Calculated properties

zinc-blende CdS (F-43m), Pd on Cd's site by DD-RSH-CAM → luminescence band width at 300 K for capture of a hole by the defect with charge -1 0.33 eV
adsorbate-free Cu(111), band of the bend of CH bonded to two C and Ru (mixed with the skeletal bend at CH bonded to two C and Cu; bend of CH bonded to two C and Cu; the 6th highest in wavenumber of 6 such; 6 modes per cell) at the reacting site after the step RuCp2 → Ru(C5H5)* + C5H5*, 0.9 nm² cell by r²SCAN+rVV10 (remark: not checked against measurements; the product may have lower forms) → IR intensity per cell with the field normal to the surface 17 km/mol